First-principles data

With r2SCAN, we obtain for the Cu(111)/bcc Ta(110) CSL heterointerface containing Ag (substituting on the most open Cu site, one solute atom per 0.78 nm², matched at 14:10 surface cells, rotated by 10.2°, Ta strained by 3.1% and -2.7%) (remark: not checked against measurements; an idealized interface, with no sites tried inside the Ta) a ΔE_seg (bulk Cu substitutional reference, negative = exothermic segregation) of -0.14 eV. With r2SCAN, we obtain for Mn at the Σ9 (111)/(-1-15)[1-10] ATGB of fcc Cu (substituting for Cu 3.2 Å from the boundary plane, one solute atom per 1.00 nm²) (remark: this method missed its lab check) a ΔE_seg (bulk Cu substitutional reference, negative = exothermic segregation) of -0.15 eV. Calculations on Sn at the coincidence boundary between Cu (111) and Ru (0001) (one solute atom per 0.72 nm², matched at 13:12 surface cells, rotated by 16.1°, Ru strained by -2.7% and -2.7%) with RPBE (remark: not checked against measurements; an idealized interface, with no sites tried inside the Ru) yield a minimum segregation energy over all sites, relative to a substitutional site in bulk Cu (negative if bound) of -0.47 eV. Calculations on Al at the Cu/β-Si3N4 coincidence phase boundary, (111) plane of Cu against (0001) plane of β-Si3N4 (one solute atom per 0.50 nm², matched at 9:1 surface cells, rotated by 0°, Si3N4 strained by -0.3% and -0.3%) with PBEsol (remark: not checked against measurements; an idealized interface, with no sites tried inside the Si3N4) yield a minimum segregation energy over all sites, relative to a substitutional site in bulk Cu (negative if bound) of -0.21 eV. With r2SCAN, we obtain for Sn segregant at the N-terminated Cu(111)/TiN(111) coincidence interface (substituting for Cu 0.8 Å from the interface plane, one solute atom per 0.66 nm², matched at 4:3 surface cells, rotated by 30°, TiN strained by -2.4% and -2.4%) (remark: not checked against measurements; an idealized interface, with no sites tried inside the TiN) a ΔE_seg (bulk Cu substitutional reference, negative = exothermic segregation) of 0.61 eV. With r2SCAN, we obtain for In at the coincidence interface of Cu(111) with Ta-terminated WC-type TaN(0001) (substituting on the most open Cu site, one solute atom per 0.66 nm², matched at 4:3 surface cells, rotated by 30°, TaN strained by -0.6% and -0.6%) (remark: not checked against measurements; an idealized interface, with no sites tried inside the TaN) a ΔE_seg (bulk Cu substitutional reference, negative = exothermic segregation) of 0.06 eV. Calculations on Al segregated to the coincidence interface between Cu(111) and N-terminated wurtzite AlN(000-1) (one solute atom per 0.72 nm², matched at 13:9 surface cells, rotated by 13.9°, AlN strained by -2.2% and -2.2%) with PBEsol (remark: not checked against measurements; an idealized interface, with no sites tried inside the AlN) yield a minimum segregation energy over all sites, relative to a substitutional site in bulk Cu (negative if bound) of -1.04 eV. Calculations on Mg at the Cu(111)/bilayer graphene coincidence interface (substituting on the most open Cu site, one solute atom per 0.66 nm², matched at 12:13 surface cells, rotated by 16.1°, graphene strained by -1.5% and -1.5%) with r²SCAN+rVV10 (remark: not checked against measurements; an idealized interface, with no sites tried inside the graphene) yield a ΔE_seg (bulk Cu substitutional reference, negative = exothermic segregation) of -0.54 eV. With r2SCAN, we obtain for Si at the coincidence interface of Cu(111) with Si-terminated 3C-SiC(111) (substituting on the most compressed Cu site, one solute atom per 0.72 nm², matched at 13:9 surface cells, rotated by 13.9°, SiC strained by -1.4% and -1.4%) (remark: not checked against measurements; an idealized interface, with no sites tried inside the SiC) a ΔE_seg (bulk Cu substitutional reference, negative = exothermic segregation) of -0.02 eV. Calculations on Ru segregant at the O-terminated Cu(111)/SiO2(0001) coincidence interface (SiO2 as α-quartz) (one solute atom per 0.66 nm², matched at 4:1 surface cells, rotated by 0°, SiO2 strained by 2.8% and 2.8%) with r2SCAN (remark: not checked against measurements; an idealized interface, with no sites tried inside the SiO2) yield a minimum segregation energy over all sites, relative to a substitutional site in bulk Cu (negative if bound) of -0.10 eV. With r2SCAN, we obtain for Sn at the coincidence boundary between Cu (111) and Ti (0001) (substituting on the most open Cu site, one solute atom per 0.66 nm², matched at 4:3 surface cells, rotated by 30°, Ti strained by -0.6% and -0.6%) (remark: not checked against measurements; an idealized interface, with no sites tried inside the Ti) a ΔE_seg (bulk Cu substitutional reference, negative = exothermic segregation) of -0.25 eV. With r2SCAN, we obtain for Ru at the coincidence-site-lattice (CSL) interface of Cu(111) and trigonal Ta2N(0001) with Ta termination (substituting on the most open Cu site, one solute atom per 0.72 nm², matched at 13:9 surface cells, rotated by 13.9°, Ta2N strained by -1.2% and -1.2%) (remark: not checked against measurements; an idealized interface, with no sites tried inside the Ta2N) a ΔE_seg (bulk Cu substitutional reference, negative = exothermic segregation) of -0.72 eV.